Simulation summary

amorphous SiO2 surface bearing 4.1 OH groups per nm², HfCl4 adsorbed on a full inhibitor layer of bis(dimethylamino)dimethylsilane (bound by SiMe2(NMe2)2 + H* → SiC4H12N* + C2H7N; 2.1 per nm²), less one molecule per cell,, cell footprint 1.45 nm² by transition-state theory on optB88-vdW//r2SCAN+rVV10 (remark: not checked against measurements; one patch of a glass that a learned potential made; the reference layer relaxed to a lower form; the slab has a lower form; with estimated vibrations) -> Arrhenius activation energy of molecular desorption (250 °C) 1.08 eV, log10 of the rate constant of molecular desorption in s⁻¹ (150 °C) 5.1, log10 of the rate constant of molecular desorption in s⁻¹ (250 °C) 7.6, log10 of the rate constant of molecular desorption in s⁻¹ (350 °C) 9.2